Computed values

Compound, Symmetry, System, Theory, Remark, Result
a-InZnO (In:Zn = 1:2), -, "O atom (bonded to 2 In and 2 Zn; 2.97 Å from the defect) at an O vacancy (charge +2; the missing O was bonded to 2 In and 2 Zn; nearest metals Zn at 2.1 Å, Zn at 2.3 Å, In at 2.4 Å, In at 2.4 Å and Zn at 2.8 Å)", r²SCAN, "not checked against measurements; a learned potential made the glass; includes a lasting rearrangement of the glass; without the cell's charged background, about 0.2 eV higher per unit of positive charge; with the core hole its sign may differ", "ΔE_B(O 1s, initial state) with respect to the pristine-film O average 0.11 eV; initial-state O 1s core-level shift (CLS) from the same atom's binding energy in the pristine structure 0.25 eV"
clean InSb(110), -, "reaction AsH3(g) → AsH2* + H* (dissociative adsorption; AsH2 goes to the In atom and H to the Sb atom) at two bonded surface atoms (bare In and bare Sb), 1.80 nm² cell", ωB97M-V//r2SCAN+rVV10, not checked against measurements, E_ads of the unreacted molecule (negative = bound) -0.59 eV; E(product) − E(separated reactants) -0.23 eV; E_rxn at the most stable site found (product vs. separated reactants) -0.54 eV
the reaction Cu(hfac)2* → Cu(CF3C(O)CC(CF3)O)(hfac)* + H* on Al-terminated θ-CuAl2(001) precovered with 2.7 C2H5 per nm², -, "1.83 nm² cell, hfac: hexafluoroacetylacetonate", harmonic transition-state theory on r2SCAN+rVV10//rev-vdW-DF2, "the same calculation in rev-vdW-DF2 missed its lab check on clean surfaces' barriers; the surface itself rearranges; a lower path, on which other bonds change too, may exist; may be too fast, as any rise to the separated fragments isn't counted; further bonds break past the saddle", "log10(reaction probability per collision from the gas) at 300 °C, site blocking by the layer ignored 0.0"
"amorphous Si2N2O with 1.7 NH2, 3.4 OH and 3.4 NH per nm²", -, "etch step (*N)(*O)2Si(NH2) + HF(g) → (*N)(*O)2SiF + NH3(g) (HF replacing NH2, with a neighbouring group of the surface as the proton's relay), at the Si that starts bonded to O at 1.63, O at 1.64, N at 1.71 and N at 1.72 Å, whose 1.71 Å bond breaks, 1.18 nm² cell", RPBE//r2SCAN+rVV10, "not checked against measurements; one patch of a glass that a learned potential made; one site of one small amorphous model; the surface is metastable, as it has a lower form", adsorption energy ΔE_ads of the unreacted species (more negative = more strongly bound) -0.61 eV
amorphous SiO2 with one OH group to six Si (modelled as Si36O75H6), -, "one NO molecule, at one cell's lowest site, centred 3.14 Å from the nearest atom of the undisturbed glass, closest contact N to H 2.10 Å", r2SCAN on r2SCAN+rVV10 geometries, not checked against measurements; the glass is a bond-switching model; the search can miss sites where the gas takes an electron or reacts, "solution energy (relative to the free gas, negative if bound) -0.17 eV"
Aurivillius-phase Ta2Bi2SrO9, Cmc21, yttrium atom occupying a bismuth lattice site (Y_Bi), r2SCAN with HSE06 band edges, the carriers may be the host's own; a charge may not be stable, highest stable charge q 4 e
pristine surface of amorphous Al2O3, -, "surface Al atom (bonded to 3 O, and to Cl of the adsorbate; 0.3 Å below the adsorbate-free surface's top heavy atom) beside intact adsorbed SiH2Cl2, coverage 0.90 per nm²", HSE06 ΔSCF on r2SCAN+rVV10 geometries, "its lab check passed, but had no case like this; one small patch, and a learned potential made the glass; at best metastable, as a reacted form is lower", XPS chemical shift of Al 2p3/2 from the substrate component -0.29 eV
P substituted at the Ti position in non-crystalline Ti35Al15N50, -, mean over sites, RPBE on r2SCAN geometries, not checked against measurements; a learned potential made the glass; some hops don't start from their lowest state; sites were chosen for an easy hop of the host's atom, migration barrier into a neighboring Ti vacancy 0.90 eV